DFT results

ScNbS4 [C2/m, No. 12]
functional: MACE-MPA-0 (machine-learned potential)
remark: without LO-TO splitting
ω_max(Γ): 436 1/cm

TaWSe3S [Pm, No. 6], (001)-plane biaxial strain: +1.5%
functional: rVV10
remark: without LO-TO splitting
ω_max(Γ): 337 1/cm

Hg3ZnSe2Te2 [Pmm2]
functional: DFT (r2SCAN)
remark: without LO-TO splitting
ω_max(Γ): 179 1/cm

OCl2 [I41/amd]
functional: r2SCAN+D3(BJ)
remark: without LO-TO splitting
ω_max(Γ): 643 1/cm

strontium gallate [P2_1/m, No. 11]
functional: DFT-PBEsol
remark: without LO-TO splitting
ω_max(Γ): 605 1/cm

Hf3SiO8 [I-42m, No. 121], same cell size and shape as Hf3GeO8
functional: DFT (r2SCAN)
remark: without LO-TO splitting
ω_max(Γ): 834 1/cm

MgZnAl4O8 [R3m, No. 160]
functional: DFT-PBEsol
remark: without LO-TO splitting
ω_max(Γ): 770 1/cm

Ga2AlP2As [P-3m1, No. 164], P = 6 GPa
functional: MACE-MPA-0 (machine-learned potential)
remark: without LO-TO splitting
ω_max(Γ): 267 1/cm

Sc2In2AlN5 [R3m, No. 160]
functional: hybrid DFT (HSE06)
remark: without LO-TO splitting
ω_max(Γ): 698 1/cm

InGa3P3Sb [R3m], -0.5% biaxial strain in the (0001) plane
functional: DFT-PBEsol
remark: without LO-TO splitting
ω_max(Γ): 360 1/cm

BeGaAlSe4 [I-4], -0.8% biaxial strain in the (001) plane
functional: hybrid DFT (HSE06)
remark: without LO-TO splitting
ω_max(Γ): 491 1/cm

CoPtNiSi3 [R3m, No. 160]
functional: DFT-PBEsol
remark: without LO-TO splitting
ω_max(Γ): 382 1/cm

ZnMg3S3Se [R3m, No. 160], (11-20)-plane biaxial strain: +1%
functional: DFT (r2SCAN)
remark: without LO-TO splitting
ω_max(Γ): 392 1/cm

Ga2AlN2As [P3m1, No. 156], P = 2 GPa
functional: PET-MAD-S 1.6 (machine-learned potential)
remark: without LO-TO splitting
ω_max(Γ): 729 1/cm

Cu2GeS2Te [Imm2, No. 44], uniaxial [010] strain of +2%, laterally clamped
functional: DFT-PBEsol
remark: without LO-TO splitting
ω_max(Γ): 345 1/cm

Au3Cd2 [I4/mmm, No. 139], same cell size and shape as Au3Ag2
functional: DFT (r2SCAN)
remark: without LO-TO splitting
ω_max(Γ): 152 1/cm